Q: What does PBEsol give for the tetragonal polymorph of Hf₀.₅Zr₀.₅O₂ (P42/nmc) with tin replacing 6.25% of the host cations (lattice-matched to the polar phase's (001) plane under 0% biaxial strain, own minimum-energy orientation, cation disorder from a single Hf₁₅Zr₁₅Sn₂O₆₄ SQS) (remark: the same calculation in r2SCAN+rVV10 missed its lab check)?
A: The energy relative to the polar orthorhombic Pca2_1 film is 50.4 meV per formula unit.

Q: What does r²SCAN give for non-polar orthorhombic HfO₂ (space group Pbcn) doped with 12.5 cat.% Ce (lattice-matched to the polar phase's (001) plane under -2% biaxial strain, own minimum-energy orientation, cation disorder from a single Hf₂₈Ce₄O₆₄ SQS) (remark: not checked against measurements)?
A: The energy relative to the polar orthorhombic Pca2_1 film is -9.0 meV per formula unit.

Q: What does r2SCAN+rVV10 give for polar orthorhombic (Pca21) HfO2 with Ce on 6.25% of the cation sites (clamped to the polar phase's (001) plane at +1% biaxial strain, in its own lowest orientation, one quasi-random Hf30Ce2O64 cell) (remark: not checked against measurements)?
A: The energy relative to the polar orthorhombic Pca2_1 film is -4.9 meV per formula unit.

Task: estimate the PBEsol result for tetragonal P42/nmc ZrO₂ with In substituting 6.25% of the cation sites and charge-compensating vacancies on 1.56% of the O sites (lattice-matched to the polar phase's (111) plane under 0% biaxial strain, own minimum-energy orientation, cation disorder from a single Zr₃₀In₂O₆₃ SQS) (remark: the same calculation in r2SCAN+rVV10 missed its lab check).
Answer: energy relative to the polar orthorhombic Pca2_1 film 14.2 meV per formula unit

Task: estimate the r²SCAN result for polar Pca2₁ HfO₂ containing Sc on 6.25% of cation sites together with compensating O-site vacancies on 1.56% of O sites (lattice-matched to the polar phase's (111) plane under +2% biaxial strain, own minimum-energy orientation, cation disorder from a single Hf₃₀Sc₂O₆₃ SQS) (remark: not checked against measurements).
Answer: energy relative to the polar orthorhombic Pca2_1 film 0.0 meV per formula unit

Q: What does LDA give for tetragonal (P42/nmc) HfO2 with Ti on 6.25% of the cation sites (clamped to the polar phase's (111) plane at -2% biaxial strain, in its own lowest orientation, one quasi-random Hf30Ti2O64 cell) (remark: the same calculation in r2SCAN+rVV10 missed its lab check; the tetragonal cell is distorted, and is tetragonal only on average)?
A: The energy relative to the polar orthorhombic Pca2_1 film is 21.8 meV per formula unit.

Q: What does r2SCAN+rVV10 give for ZrO₂ (monoclinic, P21/c) (-3% biaxial strain relative to the polar phase's (101) plane, lowest-energy orientation for this phase) (remark: not checked against measurements; the monoclinic phase is strongly distorted)?
A: The energy relative to the polar orthorhombic Pca2_1 film is -2.9 meV per formula unit.

Q: What does HSE06 on r2SCAN+rVV10 geometries give for antipolar orthorhombic (Pbca) ZrO₂ co-doped with 6.25 cat.% La and 6.25 cat.% Nb (lattice-matched to the polar phase's (001) plane under -2% biaxial strain, own minimum-energy orientation, cation disorder from a single Zr₂₈La₂Nb₂O₆₄ SQS) (remark: not checked against measurements)?
A: The energy relative to the polar orthorhombic Pca2_1 film is -29.0 meV per formula unit.